Calculations on the recoil ejection of F from the surface of initially bare cubic TaN(100), then modified (added F: 1.3 per nm²) (kick along the outward normal to the F atom, which has 1 F-Ta bond to the surface and is outermost, 0.77 nm² cell at 0 K) with DFT-r2SCAN yield a length of its F-Ta bond to the surface (before the kick) of 1.94 Å, a Bader charge of the kicked F (before the kick) of -0.70 e and a mean Bader charge of the Ta bonded to it (before the kick) of 2.26 e.